Calculated properties

Formula	Symmetry	Functional	Formation energy per atom [eV/atom]	observed
montroydite (HgO)	Pnma	r²SCAN+rVV10	-0.45	formation enthalpy -90.8 kJ/mol, or -0.471 eV/atom (red, 298.15 K)
ZrSnSe3	Pnma	r²SCAN+rVV10	-1.14	-
CaUO4	R-3m	r²SCAN+rVV10	-3.52	formation enthalpy -1998.3 kJ/mol (298 K)
BaTaAsO5	Pnma	DFT (r2SCAN)	-2.65	-
CuAl2Te3Cl	Cm	HSE06+D3	-0.61	-
SrIn2Bi2	P6_3/mmc	r²SCAN+rVV10	-0.47	-
SrAl2GeO6	P21	DFT (r2SCAN)	-2.85	-
Ta3Be2	P4/mbm	DFT (r2SCAN)	-0.20	-